AuNi₃In (C2/m, No. 12) by DFT (PBEsol) => volume per atom 13.6 Å³ per atom